Calculated properties

ordered Al₀.₅Ga₀.₅P (P3m1), +1% biaxial strain in the (0001) plane | PBE+D4 | electron effective mass m* 0.15 m_e
manganous chloride (C2/m), -2% biaxial strain in the (001) plane | DFT (LDA) | electron effective mass m* 1.71 m_e
ordered Al₀.₇₅Ga₀.₂₅N (P3m1), at 4.5 GPa | DFT-PBE | electron effective mass m* 0.29 m_e
WMoS4, sheet | DFT-PBE | electron effective mass m* 0.40 m_e
ordered MgAl₀.₅Ga₁.₅O₄ (R3̄m) | mBJ | electron effective mass m* 0.40 m_e
ordered HfGe₀.₅Si₀.₅O₄ (I4̄m2), on the lattice of Hf2SnSiO8 | DFT-PBEsol | electron effective mass m* 0.52 m_e
Ba3ZrHf2O9 (P4/mmm) | DFT-PBEsol | electron effective mass m* 0.49 m_e
HfSi₂O₆ (C222) | rSCAN | electron effective mass m* 0.56 m_e